With transition-state theory on HSE06-D3(BJ)//r2SCAN+rVV10 with a ωB97M-V cluster correction, we obtain for the reaction O-H* + Ge(OEt)4 → O-Ge(OEt)3* + EtOH (first ligand exchange) on α-cristobalite SiO2(101) with 4.9 single silanols per nm² (1.63 nm² cell) (remark: r2SCAN+rVV10 missed its lab check on barriers) a log10 of the rate constant (s⁻¹) for reaction from the adsorbed state at 100 °C of 0.0, a log10 of the rate constant (s⁻¹) for reaction from the adsorbed state at 200 °C of 2.5, a log10 of the rate constant (s⁻¹) for reaction from the adsorbed state at 300 °C of 4.2 and a log10 of the rate constant (s⁻¹) for reaction from the adsorbed state at 400 °C of 5.4.

With transition-state theory on r2SCAN+rVV10, we obtain for the etch step (*Ge)2(*GeH)Ge(OH) + HBr(g) → (*Ge)2(*GeH)GeBr + H2O(g) (HBr replacing OH) on (OH + H)/Ge(100)-(2×1) (one pair on each dimer, every OH on the same side of the row) (at the Ge coordinated before reaction to one O (1.80 Å) and three Ge (2.44, 2.45, 2.52 Å), the 1.80 Å bond breaking, 1.28 nm² cell) (remark: this method missed its lab check on barriers; a higher saddle may lie on the way; a proton is already shared or passed in the adsorbed state; the saddle covers only a later part of the step) a log10 of the rate constant in s⁻¹ for reaction from the adsorbed state at 25 °C of 9.2, a log10 of the rate constant in s⁻¹ for reaction from the adsorbed state at 250 °C of 10.8 and a log10 of the rate constant in s⁻¹ for reaction from the adsorbed state at 600 °C of 11.7.

With transition-state theory on rev-vdW-DF2//r2SCAN+rVV10, we obtain for the etch step (*N)2(*NH)SiF + HF(g) + HF(g) → (*N)(*NH)SiF2 + *NH + HF(g) (HF breaking the Si-N back bond (to *N), with a second HF as the proton's relay) on a-Si3N4 with 4.3 NH2/nm² and 4.3 NH/nm² (central Si with r(Si–F) = 1.61 Å and r(Si–N) = 1.70, 1.78, 1.82 Å before reaction, scissile bond 1.78 Å, A_cell = 1.16 nm²) (remark: r2SCAN+rVV10 missed its lab check on barriers; a higher saddle may lie on the way; a proton is already shared or passed in the adsorbed state; its edge-sharing tetrahedra may be unusually reactive; one patch of a glass that a learned potential made; one site of one small amorphous model; the surface is metastable, as it has a lower form) a log10 of the rate constant in s⁻¹ for reaction from the adsorbed state at 25 °C of -14.5, a log10 of the rate constant in s⁻¹ for reaction from the adsorbed state at 250 °C of -2.7 and a log10 of the rate constant in s⁻¹ for reaction from the adsorbed state at 600 °C of 3.5.